Computed values

HfTi2Ag (P4/mmm) by r2SCAN → E_form 0.03 eV/atom
ScCo2Si2 (I4/mmm) by r2SCAN → E_form -0.72 eV/atom
K2TbNpO6 (Fm-3m) by r2SCAN → E_form -2.87 eV/atom
strontium tin vanadium fluoride (SrSnVF6) (P-31c) by r²SCAN+U → E_form -3.10 eV/atom
ErCuW2O8 (P2/c) by r2SCAN → E_form -2.48 eV/atom
intermetallic WMnAl (I4mm) by r2SCAN → E_form -0.01 eV/atom
thallium copper vanadium chloride (TlCuVCl5) (C2/c) by r²SCAN+U+rVV10 → E_form -1.18 eV/atom
intermetallic Sc3Pt2Ga4 (C2/m) by r2SCAN → E_form -0.99 eV/atom
Y2MgP (R-3m) by r²SCAN+rVV10 → E_form -0.87 eV/atom
intermetallic Sc2NiAu (Fm-3m) by r2SCAN → E_form -0.62 eV/atom
rhodium platinum boride (Rh3Pt3B2) (Cmcm) by r2SCAN → E_form -0.23 eV/atom
intermetallic FePd2Pt (P4/mmm) by r2SCAN → E_form -0.14 eV/atom